Formula  Case  Method  Remark  Infrared intensity (per cell, field normal to the surface) [km/mol]
otherwise H-covered Si(001)-2×1  band of the bend of SiH bonded to Ge and two Si (2 modes per cell) at the reacting site after the step Cl* + H* → HCl(g) (with one atom from each of two neighbouring top atoms that aren't dimerised (SiH-Cl and GeH-H); each site atom also has an outer H), 2.4 nm² cell  r2SCAN+rVV10  not checked against measurements; this method's intensities are noisy on Si and Ge, and weak ones by twofold or more; the product may have lower forms  0.1
amorphous SiO2 surface with 4.1 OH groups per nm²  band of the umbrella of CH3 bonded to N (2 modes per cell) at the reacting site after the step O-H* + O-Hf(NEtMe)3* → (O)2Hf(NEtMe)2* + HNEtMe (earlier: Hf(NEtMe)4 binds at O-H and loses NEtMe as HNEtMe), A_cell = 1.5 nm²  rev-vdW-DF2  not checked against measurements; one small patch, and a learned potential made the glass; the product may have lower forms  4.7